We ran DFT (PBEsol) on BeHg₃Te₄ in I4̄2m, No. 121 (remark: doubtful: the gap is so narrow that the bands may be crossed or inverted) and found that its calculated E_g is 0.09 eV.
We ran r²SCAN+rVV10 on ZrTiSi in P6̄2m, No. 189 and found that its volume is 17.5 Å³ per atom.
When RuRh₃ in Cmmm, No. 65 is calculated with BEEF-vdW, the min. optical phonon freq. at Γ (imag. as negative) is 117.7 1/cm.
We ran G0W0+BSE on SrZrSeO₆ in P312, No. 149 and found that its ground-state direct-exciton binding energy is 0.936 eV and its n_BSE(589 nm) is 1.964.
We ran SCAN on HfTi₂Fe₆Sn₃ in Immm, No. 71 (remark: doubtful: it includes the strain energy of another functional's geometry) and found that its ΔH_f is -0.23 eV atom⁻¹.
We ran MS1 on NaRuF6 in R-3 (-1% biaxial strain in the (0001) plane) and found that its highest spin moment of any atom is 2.171 μB, its energy difference ΔE with respect to the unstrained lattice is 0.591 meV per atom and its average in-plane stress (tensile positive) is -0.071 GPa.
We ran HISS on MnPt₈ in I4/mmm, No. 139 (+2.25% shear strain between [100] and [001]) (remark: doubtful) and found that its energy difference ΔE with respect to the unstrained lattice is 2.969 meV per atom and its shear stress is 2.818 GPa.
We ran r²SCAN+D3(BJ) on Li₆InSn in P6̄m2, No. 187 and found that its density of states within about 0.2 eV of the Fermi energy is 0.375 states/eV per atom.
We ran PET-OMAD-S (machine-learned potential) on YSc3As3S in Amm2 and found that its G_H is 56.81 GPa, its Young's modulus E in the Hill approximation is 140.4 GPa, its frequency of the highest optical mode at Γ in the computed cell is 290.8 1/cm, its enthalpy of mixing ΔH_mix from the Cmmm end members Sc₄As₃S and Y₄As₃S is 8.939 meV per atom, its VRH Poisson's ratio is 0.235 and its polycrystalline longitudinal sound velocity is 5.747 km s⁻¹.
When Hf₂Zr₂P in P3̄m1, No. 164 is calculated with HSEsol, the min. optical phonon freq. at Γ (imag. as negative) is 76.41 1/cm.
When In₅Ga₂P₅As₂ in R3m, No. 160 is calculated with DFT (PBEsol), the bulk modulus B_0 is 67 GPa.
We ran r2SCAN meta-GGA on vacancy-ordered double perovskite cesium hafnium bromide and found that its volume is 36.7 Å³ per atom.
We ran PBE0-1/3 on Mg₂PtO₄ in Cmmm, No. 65 and found that its calculated E_g is 5.44 eV.
We ran HSE06 hybrid DFT on B₆Sb₅P in P31m, No. 157 and found that its calculated E_g is 1.35 eV.
We ran MACE-MPA-0 (machine-learned potential) on TaPt₂ in I4/mmm, No. 139 and found that its ΔH_f is -0.76 eV atom⁻¹.
When AgPbBr3 in P1 is calculated with DFT (PBEsol), the frequency of the highest optical mode at Γ in the computed cell is 157.6 1/cm.